DFT results

Calculations on a (001) slab of ZrTiSi (about 7 Å thick, orientation given in the ordered crystal's axes, with vanadium in place of the outermost zirconium) with r2SCAN (remark: doubtful) yield a work function Φ of 3.94 eV. Calculations on the (010) face of Ca₆AgGa₅ (Cmmm) (23.0 Å slab) with r2SCAN yield a computed energy gap of 0.00 eV.